DFT results

Crystal	System	Method	Remark	Result
amorphous In-Ga-Zn oxide (In:Ga:Zn = 10:1:1)	In atom (bonded to 6 O; 3.86 Å from the defect) at an O vacancy (charge +2; the missing O was bonded to 3 In; nearest metals In at 1.7 Å, In at 2.3 Å, In at 2.4 Å, In at 3.1 Å and In at 3.3 Å)	HSE06 on r2SCAN geometries	such values missed their lab check, which had only other elements; a learned potential made the glass; includes a lasting rearrangement of the glass; the sign means little, as η is near 1	¹¹⁵In NQCC (C_Q) -183 MHz
amorphous InGaZnO₄ generated with a cooling rate of 3 K/ps	In atom (bonded to 6 O; 3.87 Å from the defect) at an O vacancy holding two H (charge +2; as one H on metal and a hydroxyl; the missing O was bonded to 1 In, 1 Ga and 1 Zn; nearest metals In at 2.0 Å, Ga at 2.0 Å, Zn at 2.5 Å, Zn at 2.9 Å and Ga at 2.9 Å)	r2SCAN meta-GGA	such values missed their lab check, which had only other elements; a learned potential made the glass	¹¹⁵In NQCC (C_Q) 164 MHz; EFG asymmetry parameter η 0.56
indium zinc oxide (amorphous, 1 In per 1 Zn)	In atom (bonded to 5 O; 3.82 Å from the defect) at an O vacancy (charge +2; the missing O was bonded to 3 In and 2 Zn; nearest metals In at 2.0 Å, In at 2.4 Å, Zn at 2.5 Å, Zn at 2.7 Å and In at 2.7 Å)	HSE06 on r2SCAN geometries	such values missed their lab check, which had only other elements; a learned potential made the glass	¹¹⁵In NQCC (C_Q) -469 MHz
indium gallium oxide (amorphous, 1 In per 1 Ga)	In atom (bonded to 6 O; 3.97 Å from the defect) at an O vacancy holding one H (charge +1; as H on metal; the missing O was bonded to 2 In and 1 Ga; nearest metals In at 1.8 Å, In at 2.0 Å, Ga at 2.8 Å, In at 3.6 Å and Ga at 3.7 Å)	HSE06 on r2SCAN geometries	such values missed their lab check, which had only other elements; a learned potential made the glass; includes a lasting rearrangement of the glass	¹¹⁵In NQCC (C_Q) 250 MHz
amorphous In-Ga-Zn-O (In:Ga:Zn = 1:2:1)	In atom (bonded to 5 O; 3.94 Å from the defect) at an O vacancy (charge 0; the missing O was bonded to 1 In and 2 Ga; nearest metals In at 1.6 Å, Ga at 1.7 Å, Ga at 2.1 Å, Ga at 3.5 Å and Ga at 3.7 Å)	HSE06 on r2SCAN geometries	such values missed their lab check, which had only other elements; a learned potential made the glass; the sign means little, as η is near 1	¹¹⁵In NQCC (C_Q) 293 MHz
amorphous In2O3	In atom (bonded to 5 O; to 6 O without the defect; 2.59 Å from the defect) at an O vacancy (charge +2; the missing O was bonded to 4 In; nearest metals In at 2.3 Å, In at 2.5 Å, In at 2.5 Å, In at 2.6 Å and In at 3.1 Å)	r2SCAN meta-GGA	such values missed their lab check, which had only other elements; a learned potential made the glass	¹¹⁵In NQCC (C_Q) 154 MHz; EFG asymmetry parameter η 0.71
amorphous In-Ga-Zn-O (In:Ga:Zn = 2:1:1)	In atom (bonded to 5 O; 3.49 Å from the defect) at an O vacancy (charge +2; the missing O was bonded to 4 In; nearest metals In at 2.1 Å, In at 2.2 Å, In at 2.6 Å, In at 2.9 Å and In at 3.5 Å)	HSE06 on r2SCAN geometries	such values missed their lab check, which had only other elements; a learned potential made the glass	¹¹⁵In NQCC (C_Q) 231 MHz
amorphous In-Ga-Zn-O (In:Ga:Zn = 3:1:2)	In atom (neighbours O at 2.09, 2.11, 2.12, 2.15 and 2.20 Å; nearest metal Zn at 3.01 Å; 2.45 Å from the defect) at an O vacancy (charge +2; the missing O was bonded to 2 In and 1 Ga; nearest metals In at 2.2 Å, In at 2.5 Å, Ga at 3.0 Å, Ga at 3.1 Å and In at 3.3 Å)	LAK on r2SCAN geometries	such values missed their lab check, which had only other elements; a learned potential made the glass; includes a lasting rearrangement of the glass	¹¹⁵In NQCC (C_Q) 278 MHz; EFG asymmetry parameter η 0.74